Simulation summary

With rev-vdW-DF2, we obtain for CH$_{2}$N* on Cu(111) a shortest interfacial N–Cu bond, adsorbate N to surface Cu of 1.94 Å, a r(C–H) within the adsorbate of 1.10 Å and a r(C–N) within the adsorbate of 1.29 Å.